{"formula": "CsS3Ta", "sg": "Pnma", "xc": "r2SCAN+rVV10", "energy above the hull (EAH) [meV per atom]": 0.0, "energy of cohesion [eV/atom]": 5.04, "density [g cm⁻³]": 4.73, "formation energy E_f calculated with spin–orbit coupling (SOC) [eV/atom]": -1.372}
{"formula": "SrMg3(CO3)4", "sg": "R32", "xc": "DFT (r2SCAN)", "bandgap pressure coefficient α_P [meV/GPa]": 16.8, "calculated volume deformation potential of the band gap a_V [eV]": -1.67, "calculated a_V (lowest direct gap) [eV]": -1.97, "bulk modulus (K) [GPa]": 99.3}
{"formula": "Y4TeS3", "sg": "P63/mmc", "xc": "DFT (r2SCAN)", "E_form [eV/atom]": -2.10}
{"formula": "BaB4O7", "sg": "Pmn21", "xc": "DFT (r2SCAN)", "energy separation between the two highest valence bands [eV]": 0.00}
{"formula": "O2Sr", "sg": "Pnma", "xc": "DFT (r2SCAN)", "mean Sr Bader volume [Å3]": 16.8, "mean O Bader volume [Å3]": 14.4}
{"formula": "Ir3MgO24S6", "sg": "R3", "xc": "DFT (r2SCAN)", "magnetic moment per atom [μB per atom]": 0.03}
{"formula": "In2La5Ni", "sg": "Pbam", "xc": "DFT (r2SCAN)", "mean Bader charge on lanthanum atoms [e]": 1.05, "mean Bader charge on nickel atoms [e]": -1.76, "mean Bader charge on indium atoms [e]": -1.73}
{"formula": "Hf3In2S6", "sg": "C2/m", "xc": "DFT (r2SCAN)", "unscreened plasma energy of the conduction electrons [eV]": 2.85, "minimum unscreened plasma energy over polarizations [eV]": 1.07, "energy of the lowest-lying plasmon [eV]": 8.97, "total solar absorptance of an opaque surface [%]": 65, "T_lum (film thickness 10 nm) [%]": 70, "hyperbolic spectral bandwidth Δ(ħω) [eV]": 0.56}